First-principles data

Q: What does SevenNet-0 (machine-learned potential) give for cubic Cs$_{2}$GeI$_{6}$ in Fm$\bar{3}$m (-2.4% [110] uniaxial strain)?
A: The lowest optical phonon at the zone centre (negative if imaginary) is 15.63 cm⁻¹.

Q: What does PET-MAD-S 1.6 (machine-learned potential) give for trigonal TaNbN$_{2}$ in P3m1?
A: The lowest optical phonon at the zone centre (negative if imaginary) is 107.8 cm⁻¹.

Q: What does r²SCAN give for orthorhombic Sr$_{2}$PdO$_{3}$ in Immm (+2% [001] uniaxial strain)?
A: The lowest optical phonon at the zone centre (negative if imaginary) is -123.8 cm⁻¹.

Task: estimate the PET-OMat-S (machine-learned potential) result for rhombohedral Zr$_{2}$Ti$_{3}$ in R$\bar{3}$m.
Answer: lowest optical phonon at the zone centre (negative if imaginary) -98.86 cm⁻¹

Q: What does DFT-LDA give for Tl2TeCl6 in Fm-3m (-2% uniaxial strain along [001])?
A: The lowest optical phonon at the zone centre (negative if imaginary) is -48.36 cm⁻¹.

Q: What does PET-OMat-S (machine-learned potential) give for CaTlGaN2 in Cm?
A: The lowest optical phonon at the zone centre (negative if imaginary) is -39.76 cm⁻¹.

Task: estimate the GGA-PBEsol result for tetragonal Ca$_{4}$Bi$_{2}$O in I4/mmm (+3% [001] uniaxial strain).
Answer: lowest optical phonon at the zone centre (negative if imaginary) -72.42 cm⁻¹

Task: estimate the MACE-MPA-0 (machine-learned potential) result for In3PAs2 in Pmm2 (-2% biaxial strain in the (001) plane).
Answer: lowest optical phonon at the zone centre (negative if imaginary) 35.88 cm⁻¹

Task: estimate the GGA-PBEsol result for trigonal MgHgO$_{2}$ in P3m1.
Answer: lowest optical phonon at the zone centre (negative if imaginary) 41.20 cm⁻¹

Q: What does PBEsol+D3(BJ) give for wurtzite GaAs in P63mc?
A: The lowest optical phonon at the zone centre (negative if imaginary) is 52.29 cm⁻¹.

Q: What does MACE-MPA-0 (machine-learned potential) give for trigonal NbAlN$_{2}$ in P$\bar{3}$m1 ((0001)-plane biaxial strain: -2.4%)?
A: The lowest optical phonon at the zone centre (negative if imaginary) is 153.7 cm⁻¹.

Q: What does GGA-PBEsol give for CePdSn in F-43m?
A: The lowest optical phonon at the zone centre (negative if imaginary) is 119.8 cm⁻¹.

Q: What does PET-OMAD-S (machine-learned potential) give for orthorhombic AgCuN in Cmce (remark: doubtful: it relaxed to a cell whose proportions differ from the given one's by over 8%)?
A: The lowest optical phonon at the zone centre (negative if imaginary) is 48.48 cm⁻¹.

Q: What does PBE+D3(BJ) give for rhombohedral LaAgSeTe in R3m (remark: doubtful: the cell's symmetry or starting geometry may have kept it from a lower structure)?
A: The lowest optical phonon at the zone centre (negative if imaginary) is 39.23 cm⁻¹.

Q: What does SevenNet-0 (machine-learned potential) give for Ba4HfSnO8 in C2/m?
A: The lowest optical phonon at the zone centre (negative if imaginary) is 70.26 cm⁻¹.

Task: estimate the DFT-LDA result for antifluorite K$_{2}$S.
Answer: lowest optical phonon at the zone centre (negative if imaginary) 133.7 cm⁻¹ and mean electronic relative permittivity 3.242

Task: estimate the GGA-PBEsol result for tetragonal Sr$_{2}$TiNbO$_{6}$ in P4/mmm.
Answer: lowest optical phonon at the zone centre (negative if imaginary) -68.46 cm⁻¹

Task: estimate the MACE-MPA-0 (machine-learned potential) result for trigonal HfZr$_{2}$S$_{6}$ in P$\bar{3}$m1.
Answer: lowest optical phonon at the zone centre (negative if imaginary) 42.32 cm⁻¹

Q: What does PET-OMat-S (machine-learned potential) give for hexagonal MnFeBi in P$\bar{6}$2m?
A: The lowest optical phonon at the zone centre (negative if imaginary) is -53.87 cm⁻¹.

Task: estimate the GGA-PBE result for orthorhombic HfSiO$_{4}$ in Cmmm ((100)-plane biaxial strain: -1.2%).
Answer: lowest optical phonon at the zone centre (negative if imaginary) 144.3 cm⁻¹, mean electronic relative permittivity 4.286 and long-wavelength refractive index (mean over directions) 2.070
Experiment gives unstrained HfSiO4 (phase not stated) an electronic permittivity of 3.8.

Task: estimate the MACE-MPA-0 (machine-learned potential) result for Cd4Hg2STe5 in P3m1.
Answer: lowest optical phonon at the zone centre (negative if imaginary) 15.53 cm⁻¹

Task: estimate the GGA-PBEsol result for a two-dimensional crystal of MoSSe (in-plane ε$_{xx}$ = ε$_{yy}$ = +4.8%).
Answer: lowest optical phonon at the zone centre (negative if imaginary) 111.5 cm⁻¹

Task: estimate the GGA-PBEsol result for anatase TiO2 in I41/amd (started as anatase).
Answer: lowest optical phonon at the zone centre (negative if imaginary) 140.1 cm⁻¹, mean electronic relative permittivity 6.716, long-wavelength refractive index (mean over directions) 2.591 and birefringence (extraordinary less ordinary index) -0.113
Measurements on TiO2 (I41/amd) find an electronic permittivity of 6.25 (anatase, at 600 nm), a refractive index of 2.6 (anatase, at 589 nm, single listed index) and a size of the birefringence of 0.073 (anatase, at 589 nm, uniaxial negative).

Q: What does GGA-PBEsol give for tetragonal InGaP$_{2}$ in P$\bar{4}$m2 (in the InGaAs$_{2}$ lattice)?
A: The lowest optical phonon at the zone centre (negative if imaginary) is 84.73 cm⁻¹.

Task: estimate the SevenNet-l3i5 (machine-learned potential) result for hexagonal Cs$_{2}$Zn$_{3}$N$_{2}$Se in P6/mmm.
Answer: lowest optical phonon at the zone centre (negative if imaginary) -152.2 cm⁻¹

Q: What does DFT-LDA give for rhombohedral MoSTe in R3m ((0001)-plane biaxial strain: -1.5%)?
A: The lowest optical phonon at the zone centre (negative if imaginary) is 164.5 cm⁻¹.

Q: What does GGA-PBE give for LiCuS in P63/mmc?
A: The lowest optical phonon at the zone centre (negative if imaginary) is 49.12 cm⁻¹.

Q: What does GGA-PBE give for orthorhombic PbTiO$_{3}$ in Amm2 (+1.5% biaxial strain in (001), no Poisson relaxation)?
A: The lowest optical phonon at the zone centre (negative if imaginary) is 41.11 cm⁻¹.

Q: What does GFN1-xTB (tight binding) give for SiGe in P63mc (-4.5% biaxial strain in the (0001) plane)?
A: The lowest optical phonon at the zone centre (negative if imaginary) is 40.74 cm⁻¹.

Q: What does bond-order (force field) give for Cd2SeTe in R3m (-2% biaxial strain in the (0001) plane)?
A: The lowest optical phonon at the zone centre (negative if imaginary) is 54.85 cm⁻¹.

Q: What does PET-OMat-S (machine-learned potential) give for cubic Be$_{4}$Se$_{3}$S in P$\bar{4}$3m ((111)-plane biaxial strain: -2%)?
A: The lowest optical phonon at the zone centre (negative if imaginary) is 140.9 cm⁻¹.

Q: What does DFT-LDA give for Co2NiGe6 in P-3m1?
A: The lowest optical phonon at the zone centre (negative if imaginary) is 59.20 cm⁻¹.